surface reaction CH$_{3}$CH(CH$_{3}$)NCH$_{2}$_ads → CH$_{3}$CH(CH$_{3}$)NCH_ads + H_ads on NiSi(010) terminated by both Ni and Si atoms (axis convention b < a < c) by harmonic transition-state theory on RPBE//rev-vdW-DF2 -> log10 of the forward rate constant in s⁻¹ at 200 °C 3.4, log10 of the forward rate constant in s⁻¹ at 300 °C 5.2, log10 of the forward rate constant in s⁻¹ at 400 °C 6.4, log10(k$_{rev}$/s⁻¹) at 300 °C, per site at unit coverages 5.5, log10 of the reaction probability per gas-surface collision at 300 °C -1.9
reaction Rh(cod)(Cp)* + O* → Rh(cyclo[CCHCHCHCH])(cod)* + OH* on Rh(111) precovered with 7.6 O per nm², 1.57 nm² cell, cod: 1,5-cyclooctadiene by harmonic transition-state theory on rev-vdW-DF2 (remark: this method missed its lab check on clean surfaces' barriers; the layer rearranges into a higher form than its reference, and a lower one may exist; the layer has a lower arrangement that the search missed; the search may have missed a lower arrangement of the layer; may be too fast, as any rise to the separated fragments isn't counted) -> common logarithm of the rate constant of the forward reaction in s⁻¹ per site, at 200 °C and unit coverages 7.3, common logarithm of the rate constant of the forward reaction in s⁻¹ per site, at 300 °C and unit coverages 8.3, common logarithm of the rate constant of the forward reaction in s⁻¹ per site, at 400 °C and unit coverages 9.0
Br elimination from adsorbed SiBrI$_{2}$ to adsorbed SiI$_{2}$ on Si-terminated ZrSi$_{2}$(021) (lattice axes c < a < b) by harmonic transition-state theory on optB88-vdW//rev-vdW-DF2 (remark: the same calculation in rev-vdW-DF2 missed its lab check on barriers) -> log10 of the forward rate constant in s⁻¹ at 200 °C 8.1, log10 of the forward rate constant in s⁻¹ at 300 °C 8.9, log10 of the forward rate constant in s⁻¹ at 400 °C 9.5, log10(k$_{rev}$/s⁻¹) at 300 °C, per site at unit coverages 2.2
*(CH3)2NNH2 → *CH3N(CH2)NH2 + *H on CO*-precovered Ir(111), 7.8 CO* nm⁻², periodic surface cell of 1.03 square nanometres by harmonic transition-state theory on r2SCAN+rVV10//rev-vdW-DF2 (remark: the same calculation in rev-vdW-DF2 missed its lab check on clean surfaces' barriers; the layer rearranges into a higher form than its reference, and a lower one may exist; may be too fast, as any rise to the separated fragments isn't counted) -> log10 of the forward rate constant in s⁻¹ at 200 °C 2.6, log10 of the forward rate constant in s⁻¹ at 300 °C 4.4, log10 of the forward rate constant in s⁻¹ at 400 °C 5.7
NH$_{3}$* + Cl* → NH$_{2}$* + HCl* on Al-terminated D0₂₃-ZrAl$_{3}$(110) by harmonic transition-state theory on optB88-vdW//rev-vdW-DF2 (remark: the same calculation in rev-vdW-DF2 missed its lab check on barriers) -> common logarithm of the rate constant of the forward reaction in s⁻¹ per site, at 200 °C and unit coverages -2.8, common logarithm of the rate constant of the forward reaction in s⁻¹ per site, at 300 °C and unit coverages -0.2, common logarithm of the rate constant of the forward reaction in s⁻¹ per site, at 400 °C and unit coverages 1.7, log10(k$_{rev}$/s⁻¹) at 300 °C, per site at unit coverages 6.9
reaction Ni(tmeda)Cl2* → Ni(CH3N(CH3)CH2CHN(CH3)CH3)Cl2* + H* on Al/Ni-terminated NiAl(110) precovered with 5.5 C2H5 per nm², 1.64 nm² cell, tmeda: tetramethylethylenediamine by harmonic transition-state theory on RPBE//rev-vdW-DF2 (remark: the layer has a lower arrangement that the search missed; the layer rearranges into a higher form than its reference, and a lower one may exist; the search may have missed a lower arrangement of the layer; the barrier may be too low, as DFT didn't follow the whole path; only an estimate, as no saddle converged; may be too fast, as any rise to the separated fragments isn't counted; may be bound too weakly, as this method favours another spin; the reactant is unbound in this method, so this means little) -> log10 of the forward rate constant in s⁻¹ at 200 °C -11.5, log10 of the forward rate constant in s⁻¹ at 300 °C -6.9, log10 of the forward rate constant in s⁻¹ at 400 °C -3.7
surface reaction CH$_{3}$CHOH_ads → CH$_{3}$CHO_ads + H_ads on single-crystal Pt(111) by harmonic transition-state theory on r2SCAN+rVV10//rev-vdW-DF2 (remark: the same calculation in rev-vdW-DF2 missed its lab check on barriers) -> log10 of the forward rate constant in s⁻¹ at 200 °C 7.2, log10 of the forward rate constant in s⁻¹ at 300 °C 8.4, log10 of the forward rate constant in s⁻¹ at 400 °C 9.3, log10(k$_{rev}$/s⁻¹) at 300 °C, per site at unit coverages 9.4
decomposition Al(CH$_{3}$)I$_{2}$* → AlI$_{2}$* + CH$_{3}$* on CuAl(001) in its η2 phase (Al/Cu-terminated, axes b < c < a) by harmonic transition-state theory on rev-vdW-DF2 (remark: this method missed its lab check on barriers) -> log10 of the forward rate constant in s⁻¹ at 200 °C 6.1, log10 of the forward rate constant in s⁻¹ at 300 °C 7.2, log10 of the forward rate constant in s⁻¹ at 400 °C 8.0, log10(k$_{rev}$/s⁻¹) at 300 °C, per site at unit coverages 8.5, log10 of the reaction probability per gas-surface collision at 300 °C 0.0